Computed values

Q: What does rev-vdW-DF2 give for SiH3SiH2 on Mo(321) with 3.6 preadsorbed N(CH3)2 per nm² (simulation cell of 1.11 nm² in the surface plane) (remark: an adsorbed state may be short-lived)?
A: The shortest interfacial Si–Mo bond, adsorbate Si to surface Mo is 2.48 Å, the shortest interfacial H–Mo bond, adsorbate H to surface Mo is 1.85 Å, the r_max(Si–H), adsorbate-internal bonds is 1.70 Å and the r(Si–Si) within the adsorbate is 2.36 Å.